Calculated properties

amorphous Al₂O₃ with 7.2 OH/nm², reaction C6H12BO3* + H* → C6H13BO3 at a full inhibitor layer of pinacolborane (bound by HBpin + H* → BC6H12O2* + H2; 2.7 per nm²), slab cell with a surface area of 1.11 nm² by r2SCAN+rVV10 (remark: one patch of a glass that a learned potential made; the slab has a lower form) → net Bader charge of the reacting Al atom at the TS 2.59 e, net Bader charge of the reacting H atom at the TS 0.67 e
OH/H-terminated Si₀.₅Ge₀.₅(100) (Si-OH and Ge-H on every dimer, alternating from side to side along the row), reaction OH* + aniline → NHPh* + H2O, surface cell area 1.22 nm², p = 10 Pa by transition-state theory on rev-vdW-DF2//r2SCAN+rVV10 (remark: this method missed its lab check on sticking probabilities; a higher saddle may lie on the way; one random arrangement of the alloy) → log10 of the backward rate constant (s⁻¹) at 250 °C 0.8
amorphous WO₃ with an OH density of 4.1 nm⁻², as a model of native W oxide, reaction [C2H5O]* + MoCl5 → Cl* + [C2H5O]MoCl4 at a full inhibitor layer of ethanol (bound by EtOH + OH* → C2H5O* + H2O; 3.4 per nm²), less one molecule per cell,, slab cell with a surface area of 1.46 nm² by r2SCAN+rVV10 (remark: an unconfirmed saddle; one patch of a glass that a learned potential made) → reacting Mo-O distance at the transition state 2.52 Å, reacting Cl-W distance at the transition state 3.28 Å, reacting Mo-Cl distance at the transition state 2.34 Å, reacting O-W distance at the transition state 1.99 Å
bare (100) face of TiN, tris(methylcyclopentadienyl)yttrium adsorbed on a full inhibitor layer of butanethiol (bound by BuSH → C4H9S* + ½ H2; 5.6 per nm²), less one molecule per cell,, slab cell with a surface area of 1.78 nm² by transition-state theory on optB88-vdW//r2SCAN+rVV10 (remark: not checked against measurements; its electronic state is in doubt; the reference layer relaxed to a lower form; with estimated vibrations) → Arrhenius activation energy of molecular desorption at 250 °C 0.78 eV, lg(k_des/s⁻¹), molecular desorption, T = 150 °C 8.9, lg(k_des/s⁻¹), molecular desorption, T = 250 °C 10.7, lg(k_des/s⁻¹), molecular desorption, T = 350 °C 11.9